Calculated properties

At the PBE level, Sb2 Sr1 Zn2 in P-3m1 (+4.5% biaxial strain parallel to (0001)) shows a strain energy per atom of 27.22 meV/atom and an average in-plane stress (σxx + σyy)/2 (tensile > 0) of 3.133 GPa.
According to revPBE, Pt2Si in I4/mmm (+3% biaxial strain in the (001) plane) has a lowest zone-centre optic mode frequency (negative when imaginary) of 147.7 cm-1.